Computed values

Compound & Symmetry & Theory & Remark & Computed band gap [eV] & experimental value \\
\hline
C₁₄H₂₀CuN₁₀O₈ & #2 & r²SCAN+rVV10 & - & 1.98 & - \\
V₄O₅F₇ & #1 & r²SCAN+U & - & 1.41 & - \\
PrDyO₂(OH)₂ & #6 & DFT-r2SCAN & 4f levels left out & 4.37 & - \\
HfSbH & #187 & DFT-r2SCAN & - & 0.11 & - \\
PS₂F & #52 & DFT-HSE06 & - & 2.85 & - \\
Hf₂CrSi₂ & #127 & DFT-r2SCAN & - & 0.00 & - \\
RbKHg₂BiSb & #156 & DFT-HSE06 & - & 0.00 & - \\
Na₂CoGaO₄ & #166 & DFT-HSE06 & - & 4.26 & - \\
Rb₂LiFeF₆ & #225 & DFT-HSE06 & - & 5.15 & - \\
AcTiAsO₂ & #63 & DFT-HSE06 & - & 0.00 & - \\
K₃La₂AcTe₆ & #12 & DFT-HSE06 & - & 2.30 & - \\
Cu₂O & #11 & DFT-HSE06 & - & 0.36 & Cu2O (Pn-3m): band gap = 2.17 eV (300 K, direct) \\
CeAl(BO₃)₂ & #148 & DFT-HSE06 & - & 4.57 & - \\
ordered K₀.₆Na₀.₄I & #71 & r²SCAN+rVV10 & - & 4.40 & - \\
C₁₀H₁₂CoN₆O₆ & #15 & DFT-HSE06 & - & 3.11 & - \\
GdBiOSe₂ & #129 & DFT-HSE06 & - & 1.00 & - \\